Computed values

Crystal; Space group; Case; Theory; Density [g/cm^3]; Cohesive energy of the solid [eV/atom]
tetragonal Ag1 Cu2 Ta1 Te4; I-4; no spin; r2SCAN+rVV10; 6.85; 3.79